{"compound": "FeCo4Ni3", "space_group": "R3m", "method": "MEAM (force field)", "volume [Å³/atom]": 11}
{"compound": "cubic Zn2SeO3", "space_group": "#224", "method": "r²SCAN", "volume [Å³/atom]": 12}
{"compound": "tetragonal ZrSnO4", "space_group": "#119", "method": "rigid-ion Morse (force field)", "remark": "doubtful: it relaxed to a cell whose proportions differ from the given one's by over 8%", "volume [Å³/atom]": 14}
{"compound": "monoclinic Ta3WSe8", "space_group": "#8", "method": "r2SCAN+D3(BJ)", "volume [Å³/atom]": 22}